Calculated properties

Q: What does DFT (PBE) give for a neutral Cu interstitial in HfZrGe2O8 (I-4) (24-atom cell, from the pure elements)?
A: The defect formation energy is 5.55 eV.

Q: What does rSCAN give for a neutral Te vacancy (VTe) in wurtzite MgTe (tellurium-rich, 36 atoms/cell) (remark: doubtful: it includes the strain energy of another functional's geometry)?
A: The defect formation energy is 4.07 eV.

Q: What does DFT (PBEsol) give for a neutral N vacancy (site 3 of 4) in TiMo7N8 (P3m1) (32-atom cell, from the pure elements)?
A: The defect formation energy is 2.00 eV.

Q: What does DFT (PBE) give for neutral interstitial C (C_i) in ε-Fe3N (iron-rich, 24 atoms/cell)?
A: The defect formation energy is 0.39 eV.

Task: estimate the optB86b-vdW result for neutral antisite Pd on the Na sublattice (PdNa) in Na2PdC2 (P-3m1) (-2% biaxial strain in the (0001) plane of the ordered structure, 30-atom supercell, referenced to the pure elements).
Answer: defect formation energy 2.35 eV

Task: estimate the DFT (PBEsol) result for a neutral lattice vacancy (VSi) in Si (32-atom cell, μ_i = μ_i(pure element)).
Answer: defect formation energy 3.72 eV
In the lab, Si (Fd-3m) shows a vacancy formation energy of 3.6 eV (error 0.2 eV).

Task: estimate the PET-OMat-S+D3(BJ) (machine-learned potential) result for a neutral H interstitial in ZrHfS2Se2 (P-3m1) (24-atom cell, from the pure elements).
Answer: defect formation energy 0.53 eV

Task: estimate the r2SCAN meta-GGA result for neutral antisite Ge on the C sublattice (GeC) (next to 3 C and 1 Ge) in GeC7 (P-43m) (germanium-rich, 64 atoms/cell).
Answer: defect formation energy 5.19 eV

Task: estimate the r2SCAN+rVV10 result for a neutral Se vacancy (VSe) (site 3 of 3) in ordered GaTe0.25Se0.75 (P3m1) (32-atom cell, μ_i = μ_i(pure element)) (remark: doubtful: it includes the strain energy of another functional's geometry).
Answer: defect formation energy 3.49 eV

Q: What does DFT (PBEsol) give for a neutral native O interstitial (O_i) in Cu4O3 (I4_1/amd) (copper-rich, 28 atoms/cell) (remark: doubtful: it includes the strain energy of another functional's geometry)?
A: The defect formation energy is 0.43 eV.

Task: estimate the r2SCAN+D3(BJ) result for neutral interstitial H (H_i) in beta-Ge3N4 (P6_3/m) (nitrogen-rich, 28 atoms/cell) (remark: doubtful: it includes the strain energy of another functional's geometry).
Answer: defect formation energy 1.94 eV

Task: estimate the DFT (PBEsol) result for a neutral Mg vacancy in Na2MgSn (P63/mmc) (under +1.5% of biaxial strain in the (0001) plane, 32-atom cell, from the pure elements) (remark: doubtful).
Answer: defect formation energy 1.05 eV